lone Si in polar HfO2 at Δμ(O) = −1.8 eV by VASP (HSE06 single points, Freysoldt) → relaxation energy of the first electron 1.86 eV, optical depth of the first electron 2.77 eV, correlation energy U 0.0344 eV, binding energy 0.000 eV